* HfSnS2Se2 in P3m1, no. 156: PBE+D3(BJ) E_form -0.97 eV atom⁻¹
* CoAgCu2 in C2/m: DFT (LDA) (remark: doubtful: it includes the strain energy of another functional's geometry) E_form 0.35 eV atom⁻¹
* Pb2ZrTiO6 (PZT 50/50) in P4/mmm, no. 123: DFT-PBEsol E_form -2.41 eV atom⁻¹
* WHf2MoS5Se3 in Pm, no. 6: rev-vdW-DF2 (remark: doubtful: it includes the strain energy of another functional's geometry) E_form -1.07 eV atom⁻¹